Calculated properties

* Pd$_{2}$Y$_{3}$ (space group R-3), hafnium on the yttrium site (HfY) (10-fold site), 1 of 18 replaced: HISS density of electronic states g(E) within roughly 0.4 eV on either side of the Fermi level 0.771 states/eV per atom
* NbB3 (space group C2/c), W substituting for Nb, 25% W: r²SCAN density of electronic states g(E) within roughly 0.4 eV on either side of the Fermi level 0.244 states/eV per atom
* Au$_{4}$In$_{9}$Pd$_{11}$ (space group Cmmm), neutral gold self-interstitial ($\mathrm{Au_{i}}$), supercell size: 48 atoms: GGA-PBEsol density of electronic states g(E) within roughly 0.4 eV on either side of the Fermi level 0.350 states/eV per atom
* CoHf$_{2}$Rh (space group P4/mmm): MS-PBEl (remark: doubtful: the cells may be in different spin or electronic states, so their differences needn't come from the stated change) density of electronic states g(E) within roughly 0.4 eV on either side of the Fermi level 0.979 states/eV per atom
* Ta2Co3Si (space group P63/mmc), Sb substituting for Si, 1 in 6: r²SCAN density of electronic states g(E) within roughly 0.4 eV on either side of the Fermi level 0.920 states/eV per atom
* enargite-type Cu$_{3}$S$_{4}$Sb, bromine on the sulfur site (BrS) (site 2 of 3), 1 of 16 replaced: SOGGA11 density of electronic states g(E) within roughly 0.4 eV on either side of the Fermi level 0.389 states/eV per atom
* TiCo4Au (space group F-43m): r²SCAN (remark: doubtful) density of electronic states g(E) within roughly 0.4 eV on either side of the Fermi level 0.990 states/eV per atom, spin polarisation near the Fermi level -53.79 %, largest single-site spin moment (m$_{max}$) 1.785 μ_B
* TiNb4TaC6 (space group P1), neutral C vacancy (next to 5 Nb and 1 Ti), 36-atom cell: GGA-PBEsol (remark: doubtful: it relaxed to a cell whose proportions differ from the given one's by over 8%) density of electronic states g(E) within roughly 0.4 eV on either side of the Fermi level 0.336 states/eV per atom